Simulation summary

substitutional Mn on a Si site at the C54 TiSi2(001)/Ta-terminated WC-type TaN(0001) coincidence interface, substituting on the most compressed Si site, one solute atom per 1.38 nm², matched at 7:19 surface cells, rotated by 4.2°, TaN strained by -1.2% and -1.8%, with a the shortest axis and c the longest
functional: r²SCAN
remark: not checked against measurements; an idealized interface, with no sites tried inside the TaN; may depend strongly on the coverage; the host has moments that may be an artifact
segregation energy from a substitutional site in bulk TiSi2 (negative if bound): -0.13 eV

C54 TiSi2 with Ta substituted on Ti sites at the (131) twin boundary, substituting for Ti 1.3 Å from the boundary plane, one solute atom per 0.73 nm², with a the shortest axis and c the longest
functional: r²SCAN
remark: not checked against measurements
segregation energy from a substitutional site in bulk TiSi2 (negative if bound): 0.19 eV

Cl substituting for Si at the metastable form of the coincidence interface of C54 TiSi2(001) with N-terminated TiN(111), substituting for Si 1.4 Å from the interface plane, one solute atom per 1.38 nm², matched at 7:19 surface cells, rotated by 4.2°, TiN strained by -3.1% and -3.6%, with a the shortest axis and c the longest
functional: r²SCAN
remark: not checked against measurements; an idealized interface, with no sites tried inside the TiN; the clean interface may be only metastable
segregation energy from a substitutional site in bulk TiSi2 (negative if bound): -0.80 eV

P in place of Si at the coincidence-lattice heterointerface of C54 TiSi2(001) and body-centred cubic Ta(110), substituting on the most open Si site, one solute atom per 1.18 nm², matched at 6:15 surface cells, rotated by 10.7°, Ta strained by 1.6% and 0.2%, with a the shortest axis and c the longest
functional: r²SCAN
remark: not checked against measurements; an idealized interface, with no sites tried inside the Ta
segregation energy from a substitutional site in bulk TiSi2 (negative if bound): -0.32 eV

Ta substituting for Ti at the coincidence interface of C54 TiSi2(001) with Si-terminated 3C-SiC(111), substituting for Ti 1.0 Å from the interface plane, one solute atom per 0.59 nm², matched at 3:7 surface cells, rotated by 10.7°, SiC strained by 1.6% and 1%, with a the shortest axis and c the longest
functional: r²SCAN
remark: not checked against measurements; an idealized interface, with no sites tried inside the SiC
segregation energy from a substitutional site in bulk TiSi2 (negative if bound): 0.59 eV